tetragonal Ca3YIn4 (P4/mmm, tetragonal) | r²SCAN | unscreened Drude plasma energy 4.98 eV | lowest principal unscreened plasma frequency 4.79 eV | lowest plasmon energy 11.66 eV | plasmonic figure of merit −ε′/ε″ at 633 nm 0.23 | solar absorptance αs (opaque) 37 % | daylight transmission at 10 nm thickness 24 %
trigonal CaGa2Si2 (P-3m1, trigonal) | r²SCAN | unscreened Drude plasma energy 2.76 eV | lowest principal unscreened plasma frequency 2.32 eV | lowest plasmon energy 0.76 eV | width of the transparent window on the high-energy side of the plasmon 0.00 eV | solar absorptance αs (opaque) 53 % | daylight transmission at 10 nm thickness 22 %
tetragonal BaMgIrIn2 (P4/mmm, tetragonal) | r²SCAN | unscreened Drude plasma energy 2.57 eV | lowest principal unscreened plasma frequency 2.47 eV | lowest plasmon energy 11.25 eV | solar absorptance αs (opaque) 56 % | daylight transmission at 10 nm thickness 25 % | spectral width of the hyperbolic regime 0.00 eV
Hf4PdGa3 (Pmm2) | r²SCAN | unscreened Drude plasma energy 3.29 eV | lowest principal unscreened plasma frequency 2.08 eV | lowest plasmon energy 15.39 eV | plasmonic figure of merit −ε′/ε″ at 633 nm 0.14 | solar absorptance αs (opaque) 44 % | daylight transmission at 10 nm thickness 34 %